Relaxed structures from a DFT study of the reaction O-H* + Sn(iPr)(NMe2)3 → O-Sn(iPr)(NMe2)2* + HNMe2 (first ligand exchange) on hydroxylated α-Al2O3(0001), with 15.3 bridging OH per nm²

They can include metastable forms, forms that only their symmetry keeps from distorting, and reference structures, such as a clean host or a free molecule. Many lattices were held, and may come from another functional. Learned potentials proposed many of the starting structures, and made any amorphous part.

A slab (49 Al, 7 C, 39 H, 2 N, 84 O and 1 Sn atoms), relaxed in r2SCAN+rVV10 with the first 35 atoms held:
182
Lattice="12.5758 0 0 -6.2879 10.891 0 0 0 27.5" pbc="T T F"
Al 0.001 0 6
Al 8.085 1.556 6
Al 3.594 3.112 6
Al -0.897 4.668 6
Al 7.187 6.224 6
Al 2.696 7.78 6
Al -1.796 9.335 6
O 11.002 0.59 6.137
O 1.299 1.069 6.137
O 3.871 1.453 6.137
O 6.511 2.146 6.137
O 9.383 2.625 6.137
O -0.621 3.009 6.137
O 2.019 3.702 6.137
O 4.892 4.181 6.137
O 7.464 4.565 6.137
O -2.472 5.258 6.137
O 0.401 5.737 6.137
O 2.972 6.121 6.137
O 5.612 6.814 6.137
O -4.091 7.293 6.137
O -1.519 7.677 6.137
O 1.121 8.369 6.137
O 3.994 8.848 6.137
O 6.565 9.233 6.137
O -3.37 9.925 6.137
O -0.498 10.404 6.137
O 2.074 10.789 6.137
Al 5.391 1.038 7.002
Al 0.899 2.594 7.002
Al 8.984 4.149 7.002
Al 4.492 5.705 7.002
Al 0.001 7.261 7.002
Al -4.491 8.817 7.002
Al 3.594 10.373 7.002
Al 2.696 0.519 7.278
Al 10.779 2.075 7.279
Al 6.289 3.631 7.279
Al 1.797 5.187 7.278
Al -2.694 6.743 7.28
Al 5.39 8.298 7.278
Al 0.899 9.855 7.28
O 4.274 0.066 8.278
O 6.788 0.559 8.277
O 9.599 0.932 8.279
O -0.215 1.622 8.279
O 2.297 2.115 8.276
O 5.108 2.487 8.278
O 7.87 3.177 8.277
O 10.382 3.671 8.277
O 0.616 4.044 8.279
O 3.378 4.734 8.278
O 5.888 5.229 8.274
O 8.703 5.601 8.278
O -1.112 6.289 8.278
O 1.398 6.78 8.275
O 4.208 7.156 8.277
O 6.97 7.846 8.28
O -3.095 8.34 8.276
O -0.285 8.709 8.28
O 2.481 9.403 8.278
O 4.992 9.894 8.277
O -4.773 10.267 8.277
Al 3.597 3.11 9.146
Al -0.897 4.668 9.149
Al 7.188 6.221 9.149
Al 2.694 7.778 9.147
Al -6.285 10.889 9.144
Al 8.086 1.556 9.152
Al -1.797 9.334 9.153
Al 5.389 1.033 9.608
Al 0.899 2.594 9.605
Al 8.983 4.154 9.609
Al 4.492 5.707 9.605
Al -0.006 7.265 9.611
Al -4.491 8.814 9.607
Al 3.589 10.373 9.607
O 7.451 4.784 10.44
O 8.361 0.123 10.463
O 11.188 0.478 10.463
O 1.115 0.964 10.461
O 3.871 1.676 10.463
O 6.696 2.032 10.465
O 9.197 2.523 10.465
O -0.617 3.231 10.461
O 2.207 3.591 10.461
O 4.704 4.075 10.46
O -2.274 5.144 10.466
O 0.216 5.635 10.47
O 2.976 6.345 10.461
O 5.798 6.702 10.468
O 8.296 7.191 10.467
O -1.543 7.886 10.459
O 1.316 8.257 10.453
O 3.812 8.744 10.461
O 6.567 9.455 10.464
O -3.191 9.811 10.473
O -0.69 10.293 10.454
Al 2.703 0.513 11.383
Al 10.78 2.073 11.379
Al 6.29 3.629 11.375
Al 1.804 5.187 11.376
Al -2.702 6.737 11.415
Al 5.391 8.292 11.381
Al 0.896 9.853 11.395
Al 12.554 0.018 11.705
Al 8.064 1.576 11.724
Al 3.575 3.133 11.711
Al -0.914 4.682 11.715
Al 7.176 6.237 11.715
Al 2.675 7.806 11.711
Al -1.812 9.328 11.721
O 8.715 5.745 12.51
O -0.252 8.894 12.501
O 6.932 0.454 12.601
H 4.854 0.568 12.636
O 9.61 1.103 12.564
O -0.416 1.539 12.623
O 2.448 2.001 12.6
H 0.337 2.158 12.627
O 5.113 2.661 12.565
O 7.665 3.107 12.621
O -2.029 3.551 12.614
H 8.41 3.735 12.614
O 0.632 4.206 12.559
O 3.172 4.653 12.625
O 6.041 5.113 12.6
H 3.929 5.267 12.647
O 1.554 6.668 12.605
H -0.534 6.813 12.599
O 4.215 7.326 12.569
O 6.777 7.768 12.632
H 7.523 8.394 12.601
O 2.283 9.324 12.626
O 5.149 9.775 12.607
H 3.036 9.941 12.644
O -4.775 10.45 12.587
O -2.208 10.865 12.625
O -1.294 6.203 12.654
O -2.902 8.216 12.671
H 7.272 0.111 13.432
H 2.839 1.757 13.442
H -1.607 3.237 13.418
H 6.45 4.824 13.421
H 1.975 6.376 13.419
H 5.57 9.486 13.422
H 9.77 1.375 13.468
H 5.28 2.946 13.464
H 0.828 4.453 13.463
H 8.926 5.822 13.474
H 4.357 7.632 13.466
H -0.147 8.749 13.465
H -4.698 10.857 13.451
H 3.169 0.247 14.645
Sn -2.66 8.017 14.621
H -1.547 5.065 15.047
H 0.049 6.352 14.994
N -3.352 6.123 15.119
N -0.661 8.315 15.135
H 7.213 6.75 15.194
H -4.917 9.259 15.175
H 7.469 5 15.298
H -0.887 10.394 15.341
H 9.601 4.088 15.398
C -2.49 5.057 15.594
C 7.867 5.979 15.614
C 0.147 7.221 15.647
H 1.204 7.526 15.64
C -3.566 10.886 15.61
C -3.964 9.411 15.699
H 1.852 0.64 15.794
C -0.402 9.556 15.852
H 0.68 9.75 15.851
H 3.463 0.236 16.378
H -2.28 5.112 16.675
H 7.792 6.003 16.713
H -0.105 6.92 16.678
H -0.73 9.55 16.906
C -4.114 8.994 17.16
H -4.483 7.976 17.281
H -3.158 9.07 17.691
H -4.816 9.664 17.673

A slab (49 Al, 7 C, 39 H, 2 N, 84 O and 1 Sn atoms), relaxed in r2SCAN+rVV10 with the first 35 atoms held:
182
Lattice="12.5758 0 0 -6.2879 10.891 0 0 0 27.5" pbc="T T F"
Al 0.001 0 6
Al 8.085 1.556 6
Al 3.594 3.112 6
Al -0.897 4.668 6
Al 7.187 6.224 6
Al 2.696 7.78 6
Al -1.796 9.335 6
O 11.002 0.59 6.137
O 1.299 1.069 6.137
O 3.871 1.453 6.137
O 6.511 2.146 6.137
O 9.383 2.625 6.137
O -0.621 3.009 6.137
O 2.019 3.702 6.137
O 4.892 4.181 6.137
O 7.464 4.565 6.137
O -2.472 5.258 6.137
O 0.401 5.737 6.137
O 2.972 6.121 6.137
O 5.612 6.814 6.137
O -4.091 7.293 6.137
O -1.519 7.677 6.137
O 1.121 8.369 6.137
O 3.994 8.848 6.137
O 6.565 9.233 6.137
O -3.37 9.925 6.137
O -0.498 10.404 6.137
O 2.074 10.788 6.137
Al 5.39 1.038 7.002
Al 0.899 2.594 7.002
Al 8.984 4.149 7.002
Al 4.492 5.705 7.002
Al 0.001 7.261 7.002
Al -4.49 8.817 7.002
Al 3.594 10.373 7.002
Al 2.696 0.518 7.279
Al 10.78 2.075 7.28
Al 6.289 3.629 7.279
Al 1.797 5.187 7.28
Al -2.692 6.742 7.279
Al 5.389 8.301 7.279
Al 0.899 9.854 7.279
O 4.277 0.064 8.279
O 6.788 0.559 8.277
O 9.598 0.935 8.28
O -0.214 1.622 8.278
O 2.297 2.114 8.277
O 5.107 2.488 8.28
O 7.867 3.18 8.283
O 10.378 3.672 8.276
O 0.618 4.043 8.279
O 3.379 4.733 8.281
O 5.887 5.226 8.281
O 8.697 5.599 8.279
O -1.112 6.286 8.276
O 1.403 6.78 8.275
O 4.206 7.153 8.281
O 6.968 7.847 8.279
O -3.095 8.338 8.273
O -0.28 8.709 8.274
O 2.481 9.406 8.274
O 4.992 9.897 8.276
O -4.773 10.268 8.277
Al 3.592 3.109 9.149
Al -0.895 4.666 9.149
Al 7.184 6.226 9.142
Al 2.693 7.786 9.147
Al 0.002 0.002 9.153
Al 8.086 1.554 9.155
Al -1.792 9.328 9.151
Al 5.39 1.027 9.607
Al 0.897 2.596 9.611
Al 8.981 4.151 9.607
Al 4.484 5.705 9.606
Al 0.007 7.259 9.609
Al -4.49 8.822 9.603
Al 3.591 10.379 9.61
O -0.632 3.23 10.447
O -1.526 7.888 10.444
O 1.325 8.254 10.447
O 8.363 0.123 10.468
O 11.188 0.485 10.466
O 1.116 0.965 10.466
O 3.868 1.666 10.458
O 6.695 2.033 10.461
O 9.189 2.525 10.469
O 2.211 3.584 10.471
O 4.698 4.074 10.472
O 7.455 4.795 10.468
O -2.289 5.143 10.467
O 0.218 5.633 10.465
O 2.973 6.323 10.482
O 5.791 6.709 10.47
O 8.301 7.186 10.452
O 3.809 8.744 10.451
O 6.569 9.467 10.454
O -3.18 9.803 10.464
O -0.682 10.29 10.458
Al 2.7 0.493 11.382
Al 10.777 2.079 11.384
Al 6.282 3.627 11.364
Al 1.795 5.177 11.43
Al -2.689 6.736 11.373
Al 5.394 8.337 11.381
Al 0.906 9.839 11.395
Al -0.015 0.038 11.728
Al 8.058 1.58 11.727
Al 3.554 3.085 11.713
Al -0.901 4.68 11.715
Al 7.179 6.265 11.695
Al 2.701 7.772 11.706
Al -1.796 9.341 11.723
O 5.119 2.666 12.546
O 0.63 4.202 12.538
H -0.569 6.852 12.547
O -0.258 8.888 12.523
O 6.934 0.448 12.598
H 4.85 0.559 12.635
O 9.599 1.121 12.575
O -0.419 1.561 12.626
O 2.449 1.961 12.615
H 0.321 2.196 12.634
O 7.637 3.123 12.621
O -2.04 3.566 12.61
H 8.395 3.735 12.65
O 5.983 5.17 12.601
O 8.695 5.768 12.572
O -1.305 6.216 12.618
O 1.598 6.67 12.639
O 4.247 7.44 12.62
O 6.781 7.78 12.604
O -2.933 8.21 12.601
H 7.528 8.405 12.635
O 2.295 9.296 12.624
O 5.129 9.81 12.581
H 3.061 9.898 12.647
O -4.766 10.419 12.561
O -2.215 10.863 12.623
O 3.174 4.587 12.68
H 4.03 5.035 12.679
H 4.655 6.573 12.724
H 7.258 0.125 13.442
H 2.866 1.662 13.428
H -1.623 3.269 13.424
H 6.357 4.875 13.438
H -2.531 7.944 13.433
H 5.408 9.435 13.421
H 9.764 1.394 13.477
H 5.342 2.791 13.468
H 0.8 4.387 13.498
H 8.832 6.096 13.462
H 0.006 8.728 13.464
H -4.6 10.676 13.468
Sn 1.783 6.699 14.595
H 5.278 6.641 14.661
H -1.069 5.152 14.981
N 1.001 4.848 15.141
N 0.442 8.236 15.079
H 1.962 9.687 15.115
H -1.347 7.14 15.166
H 2.923 4.017 15.277
H 0.329 10.297 15.443
H 1.598 2.881 15.538
H -1.499 8.865 15.55
H -0.582 3.571 15.606
C -0.351 4.648 15.632
C 4.812 6.388 15.612
H 3.696 8.215 15.589
C 1.021 9.456 15.619
C 1.937 3.909 15.737
H 4.664 5.305 15.664
C -0.859 7.976 15.672
C 3.52 7.16 15.83
H 5.523 6.65 16.408
H -0.509 4.985 16.67
H 1.2 9.422 16.708
H 2.037 4.014 16.831
H -0.82 7.75 16.751
C 3.024 7.032 17.27
H 2.075 7.547 17.446
H 2.889 5.982 17.548
H 3.762 7.456 17.962

A slab (49 Al, 7 C, 39 H, 2 N, 84 O and 1 Sn atoms), relaxed in r2SCAN+rVV10 with the first 35 atoms held:
182
Lattice="12.5758 0 0 -6.2879 10.891 0 0 0 27.5" pbc="T T F"
Al 0.001 0 6
Al 8.085 1.556 6
Al 3.594 3.112 6
Al -0.897 4.668 6
Al 7.187 6.224 6
Al 2.696 7.78 6
Al -1.796 9.335 6
O 11.002 0.59 6.137
O 1.299 1.069 6.137
O 3.871 1.453 6.137
O 6.511 2.146 6.137
O 9.383 2.625 6.137
O -0.621 3.009 6.137
O 2.019 3.702 6.137
O 4.892 4.181 6.137
O 7.464 4.565 6.137
O -2.472 5.258 6.137
O 0.401 5.737 6.137
O 2.972 6.121 6.137
O 5.612 6.814 6.137
O -4.091 7.293 6.137
O -1.519 7.677 6.137
O 1.121 8.369 6.137
O 3.994 8.848 6.137
O 6.565 9.233 6.137
O -3.37 9.925 6.137
O -0.498 10.404 6.137
O 2.074 10.789 6.137
Al 5.391 1.038 7.002
Al 0.899 2.594 7.002
Al 8.984 4.149 7.002
Al 4.492 5.705 7.002
Al 0.001 7.261 7.002
Al -4.491 8.817 7.002
Al 3.594 10.373 7.002
Al 2.695 0.52 7.278
Al 10.781 2.075 7.279
Al 6.289 3.63 7.279
Al 1.797 5.187 7.279
Al -2.694 6.742 7.28
Al 5.39 8.299 7.279
Al 0.9 9.855 7.28
O 4.273 0.067 8.277
O 6.789 0.558 8.275
O 9.602 0.931 8.278
O -0.215 1.625 8.277
O 2.297 2.117 8.275
O 5.109 2.487 8.277
O 7.873 3.175 8.277
O 10.382 3.672 8.278
O 0.616 4.047 8.279
O 3.379 4.734 8.279
O 5.888 5.226 8.273
O 8.702 5.6 8.28
O -1.115 6.292 8.281
O 1.396 6.78 8.275
O 4.209 7.155 8.276
O 6.971 7.844 8.278
O -3.096 8.34 8.278
O -0.287 8.708 8.281
O 2.482 9.402 8.276
O 4.995 9.893 8.277
O -4.775 10.266 8.278
Al 7.185 6.22 9.144
Al 2.693 7.777 9.146
Al 0.003 0.003 9.152
Al 8.09 1.551 9.15
Al 3.596 3.11 9.151
Al -0.897 4.669 9.152
Al -1.8 9.338 9.151
Al 5.391 1.036 9.605
Al 0.899 2.598 9.607
Al 8.986 4.147 9.609
Al 4.488 5.702 9.604
Al -0.011 7.269 9.612
Al -4.491 8.818 9.603
Al 3.599 10.37 9.609
O 7.451 4.773 10.442
O -0.687 10.294 10.447
O 8.368 0.119 10.46
O 11.199 0.47 10.463
O 1.114 0.966 10.453
O 3.874 1.685 10.455
O 6.703 2.026 10.461
O 9.206 2.517 10.466
O -0.618 3.239 10.461
O 2.208 3.597 10.461
O 4.707 4.075 10.463
O -2.282 5.146 10.47
O 0.208 5.641 10.473
O 2.974 6.346 10.459
O 5.796 6.69 10.464
O 8.289 7.191 10.472
O -1.555 7.891 10.466
O 1.316 8.258 10.45
O 3.816 8.74 10.462
O 6.571 9.442 10.467
O -3.192 9.819 10.475
Al 2.704 0.55 11.384
Al 10.798 2.065 11.378
Al 6.289 3.608 11.377
Al 1.8 5.192 11.377
Al -2.715 6.74 11.407
Al 5.398 8.286 11.382
Al 0.9 9.853 11.389
Al 0.013 0.003 11.724
Al 8.078 1.568 11.721
Al 3.578 3.143 11.725
Al -0.924 4.691 11.722
Al 7.159 6.188 11.704
Al 2.679 7.807 11.709
Al -1.808 9.352 11.713
O 8.709 5.765 12.521
O -0.259 8.893 12.487
O 6.938 0.451 12.59
H 4.859 0.593 12.634
O 9.622 1.095 12.563
O -0.407 1.533 12.612
O 2.431 2.029 12.576
H 0.366 2.127 12.636
O 5.116 2.646 12.558
O 7.673 3.094 12.622
O -2.026 3.549 12.621
H 8.422 3.717 12.623
O 0.624 4.229 12.561
O 3.17 4.666 12.627
O 6.037 5.079 12.609
O -1.318 6.235 12.648
O 1.55 6.68 12.6
H -0.547 6.831 12.585
O 4.219 7.322 12.568
O 6.762 7.706 12.639
H 7.609 8.171 12.59
O 2.284 9.323 12.625
O 5.167 9.765 12.599
H 3.032 9.947 12.639
O -4.73 10.547 12.619
O -2.197 10.885 12.618
H 3.922 5.284 12.651
O -2.963 8.281 12.699
H -4.306 9.688 12.738
H 7.261 0.116 13.43
H 2.693 1.662 13.424
H -1.591 3.225 13.416
H 6.454 4.79 13.426
H 1.954 6.382 13.42
H -0.15 8.711 13.443
H 9.78 1.365 13.469
H 5.283 2.9 13.466
H 0.845 4.422 13.472
H 8.906 5.832 13.49
H 4.366 7.622 13.466
H 5.524 9.55 13.464
H 6.94 8.962 14.637
Sn -2.622 8.048 14.661
H -1.526 5.067 14.95
H 0.068 6.339 15.027
H -3.535 10.479 14.978
N -3.308 6.142 15.131
N -0.609 8.322 15.102
H -0.842 10.412 15.232
H 7.254 6.724 15.307
H 0.827 9.824 15.348
H 9.668 4.136 15.538
H 1.294 7.541 15.451
C -2.4 5.109 15.601
C 0.242 7.254 15.596
C -5.302 9.413 15.574
C -3.79 9.632 15.625
C -0.214 9.615 15.642
H -5.816 10.376 15.689
H 7.601 5.05 15.766
C 7.981 6.082 15.812
H 6.948 8.761 16.39
H -2.07 5.245 16.644
H 0.103 7.038 16.668
H -0.252 9.663 16.743
H 8.021 6.363 16.878
C -3.348 9.9 17.059
H -2.301 10.194 17.14
H -3.951 10.714 17.485
H -3.503 9.025 17.7
